Formula  Space group  Method  per-atom electron population of the occupied Zr(4d) states  Mean energy of the filled zirconium 4d states measured from the Fermi level [eV]  per-atom electron population of the occupied Ti(3d) states  Mean energy of the filled titanium 3d states measured from the Fermi level [eV]  per-atom electron population of the occupied In(5s) states  Mean energy of the filled indium 5s states measured from the Fermi level [eV]
ZrTi3In3  P6_3/m, hexagonal  r²SCAN  3.2  -1.76  2.9  -1.22  1.1  -6.14